GGA-PBE predicts that ordered GaP0.5Sb0.5 (space group P-4m2) (+2.4% biaxial strain in the (001) plane) has an energy relative to the unstrained structure of 7.995 meV per atom and a mean in-plane stress σ∥ (positive = tensile) of 2.154 GPa.

MACE-MPA-0 (machine-learned potential) predicts that stannite Cu2MnS4Sn (space group I-42m) (+1.5% biaxial strain in the (001) plane, other dimensions held) has an energy relative to the unstrained structure of 3.808 meV per atom and a mean in-plane stress σ∥ (positive = tensile) of 1.905 GPa.

PET-OMAD-S (machine-learned potential) gives spinel CoNi2S4 (space group Fd-3m) (+1.2% biaxial strain in the (001) plane) an energy relative to the unstrained structure of 4.037 meV per atom and a mean in-plane stress σ∥ (positive = tensile) of 3.538 GPa.

PET-MAD-S 1.6 (machine-learned potential) gives BiNb (space group I4_1md) (+0.8% biaxial strain in the (001) plane) an energy relative to the unstrained structure of 2.204 meV per atom and a mean in-plane stress σ∥ (positive = tensile) of 1.897 GPa.